Calculated properties

Formula  Space group  Case  Functional  Remark  Mean density of states in a window of roughly ±0.4 eV centred on E_F [states/eV per atom]
tetragonal NbBe12  I4/mmm, no. 139  -  SCAN  -  0.189
cubic Pd7La  Fm-3m, no. 225  point defect V_La^0, 32-atom cell  HSE06  doubtful  0.756
triclinic Cu13Ni2  P-1, no. 2  point defect Cu_Ni^0, 30-atom cell  PBEsol  -  0.385
tetragonal Pd6PtSc  P4/mmm, no. 123  point defect Pd_Pt^0, 32-atom cell  PBEsol  -  1.155